First-principles data

compound, symmetry, case, theory, energy of formation [eV per atom]
ordered Ga0.625Al0.375As, P3m1, "P3m1-ordered, unlike-pair fraction 12%", PET-MAD-S 1.6 (machine-learned potential), -0.50
V3MnO6F2, Amm2, -, PBE+U, -2.55